DFT results

SrO₃ (Aea2)
functional: DFT-HSE06
calculated direct gap E_g^dir: 4.46 eV

perovskite gadolinium scandate
functional: DFT-HSE06
calculated direct gap E_g^dir: 6.19 eV
calculated SOC-corrected band gap: 6.16 eV